r²SCAN predicts that ZrV2H4 [Fd-3m] (no spin) has a formation energy of -0.37 eV per atom.
r²SCAN gives Nd3Si2C2 [Cmmm, #65] a formation energy of -0.56 eV per atom.
rev-vdW-DF2 predicts that ZnHgI4 [P-4m2, #115] has a magnetic moment of 0.00 μB per atom.
PBEsol predicts that Al2Zn2Ca [I4/mmm, #139] has a formation energy of -0.30 eV per atom.
r²SCAN gives AgMoO2(AsO4) [P-1] a magnetic moment of 0.00 μB per atom.
anisotropic Eliashberg theory in PBEsol gives SnPtLu [P-62m, #189] a superconducting temperature by anisotropic Eliashberg theory of 0.0 K.
r2SCAN+rVV10 gives Na4P2S6 [C2/m] a magnetic moment of 0.00 μB per atom.
PBE gives Fe3UB2 [P6/mmm, #191] a magnetic moment of 0.00 μB per atom.
PBEsol gives orthorhombic NaBF4 (remark: without LO-TO splitting) a highest zone-center phonon of 1084 cm⁻¹.
derived from a calculation of effective masses (r2SCAN on HSE06+D3's structure, without spin-orbit coupling) gives CuTe2I [P21/c] a mean hole mass within the layers in r2SCAN of 1.26 mₑ.
r2SCAN, static, by perturbation theory gives Si2B3O4N3 [Cm, #8] a powder's static d of 2.68 pm/V and a static d for like polarisations in the best direction of 4.89 pm/V.
DD-RSH-CAM with spin-orbit coupling gives BiKCs2Cl6 [Fm-3m, #225] a calculated excess of the least direct gap over the band gap by DD-RSH-CAM of 0.00 eV.